First-principles data

When the neutral H interstitial (H$_{i}$) in CaF$_{2}$ in P$\bar{6}$2m (27 atoms/cell) is calculated with N12-SX (remark: doubtful), the calculated widest DOS gap near the Fermi level E$_{F}$ is 3.503 eV. Experimentally, undoped CaF2 (Fm-3m) has a band gap of 11.8 eV (indirect).
When a slab cut parallel to the (110) plane of Ir$_{5}$CoAl$_{4}$ (thickness of about 8 Å, with substitution of the outermost Co by Rh) is calculated with HSE06 (remark: doubtful: the cells may be in different spin or electronic states, so their differences needn't come from the stated change), the net magnetic moment μ is 0.18 μ_B/atom.
We ran HSE12s on Fe substituting for Mn in Ca2MnSbO6 in P21/m (1 in 4) (remark: not the ground state) and found that its calculated widest DOS gap near the Fermi level E$_{F}$ is 2.604 eV, its calculated gap between the highest occupied and lowest unoccupied levels is 2.604 eV, its total spin magnetic moment of the cell is 17 μB and its highest spin moment of any atom is 4.276 μB.
We ran r2SCAN on CoNiGe in Pmc2$_{1}$ and found that its DOS within ~0.4 eV of E$_{F}$ is 0.773 states/eV per atom.